Simulation summary

Q: What does r2SCAN+rVV10 give for monoclinic Li₄PdCrO₆(101̄) [C2]?
A: The γ_surf is 1.1 J m-2.

Q: What does r2SCAN+rVV10 give for pyrochlore Ca₂Sb₂O₇(211) (remark: may be polar)?
A: The γ_surf is 2.0 J m-2.

Q: What does DFT-r2SCAN give for tetragonal Mg₄CdTl₃(103) [P4/mmm]?
A: The γ_surf is 0.5 J m-2.

Q: What does DFT-r2SCAN give for monoclinic Cu₂ZnSiTe₂S₂(120) [C2]?
A: The γ_surf is 0.4 J m-2.

Task: estimate the DFT-r2SCAN result for trigonal TiCr₃Al₂C₂(0001) [P3m1].
Answer: γ_surf 2.3 J m-2

Q: What does DFT-r2SCAN give for orthorhombic CaSmGa(100) [Pnma]?
A: The γ_surf is 0.9 J m-2.

Q: What does r2SCAN+rVV10 give for the (110) surface of YVB4 [Pbam]?
A: The γ_surf is 3.0 J m-2.

Q: What does r2SCAN+rVV10 give for the (021) surface of Sc2ZrO [Cmmm]?
A: The γ_surf is 1.6 J m-2.

Task: estimate the r2SCAN+rVV10 result for rhombohedral Sc₈CN₃(011̄5) [R3̄m].
Answer: γ_surf 1.7 J m-2

Task: estimate the DFT-r2SCAN result for tetragonal La₂Ir₄ZnGe₃(100) [P4̄m2].
Answer: γ_surf 1.4 J m-2

Task: estimate the DFT-r2SCAN result for Heusler YPd₂Sn(111).
Answer: γ_surf 1.2 J m-2

Task: estimate the DFT-r2SCAN result for tetragonal Fe₈Co(332) [I4/mmm].
Answer: γ_surf 2.7 J m-2

Task: estimate the DFT-r2SCAN result for monoclinic ZnHf₆N₃(302̄) [P2₁/m].
Answer: γ_surf 1.9 J m-2

Q: What does r2SCAN+rVV10 give for orthorhombic Sr₂Sb₂O₇(100) [Imma] (remark: may be polar)?
A: The γ_surf is 1.7 J m-2.

Task: estimate the r2SCAN+rVV10 result for CdI2-type HfSe₂(0001).
Answer: γ_surf 0.2 J m-2

Q: What does DFT-r2SCAN give for cubic Ca₇LaF₁₆(111) [Fm3̄m] (remark: may be polar)?
A: The γ_surf is 0.5 J m-2.

Task: estimate the r2SCAN+rVV10 result for trigonal SrBi₂O₆(101̄2) [P3̄1m].
Answer: γ_surf 1.2 J m-2

Task: estimate the DFT-r2SCAN result for the (01-1) surface of CuNi3O6 [P-1].
Answer: γ_surf 1.2 J m-2

Q: What does DFT-r2SCAN give for hexagonal V₅Si₃B(213̄0) [P6₃/mcm]?
A: The γ_surf is 2.7 J m-2.

Task: estimate the DFT-r2SCAN result for orthorhombic CsLi₂P(001) [Pmmn].
Answer: γ_surf 0.3 J m-2

Task: estimate the DFT-r2SCAN result for cubic Mg₂Zn₁₁(211) [Pm3̄].
Answer: γ_surf 1.0 J m-2

Q: What does DFT-r2SCAN give for hexagonal GaZr₃N₂(101̄0) [P6₃/mmc]?
A: The γ_surf is 1.6 J m-2.

Task: estimate the DFT-r2SCAN result for trigonal InSiTe₃(101̄3) [P3̄1m].
Answer: γ_surf 0.1 J m-2

Q: What does r2SCAN+rVV10 give for the (001) surface of Bi5CuS8 [C2] (remark: may be polar)?
A: The γ_surf is 0.5 J m-2.

Task: estimate the DFT-PBEsol result for tetragonal LaRhGe₃(101) [I4mm].
Answer: γ_surf 1.3 J m-2

Task: estimate the DFT-r2SCAN result for the (010) surface of Cd15Be8TaO24 [P1].
Answer: γ_surf 0.7 J m-2

Task: estimate the DFT-r2SCAN result for triple perovskite Ba₃CoNb₂O₉(112̄1).
Answer: γ_surf 1.0 J m-2

Q: What does DFT-r2SCAN give for tetragonal PtBe₈Ge₇As₁₆(114) [I4̄]?
A: The γ_surf is 0.9 J m-2.

Task: estimate the DFT-r2SCAN result for the (001) surface of Ca2Ni3Ge2 [Pmma] (no spin).
Answer: γ_surf 1.0 J m-2

Q: What does DFT-r2SCAN give for hexagonal NbMnGe(112̄1) [P6̄2m]?
A: The γ_surf is 1.8 J m-2.

Q: What does DFT-r2SCAN give for tetragonal Hf₅Hg₃(100) [I4/mcm]?
A: The γ_surf is 1.8 J m-2.

Q: What does DFT-r2SCAN give for the (111) surface of ZrZn2Ga [P4/mmm]?
A: The γ_surf is 1.8 J m-2.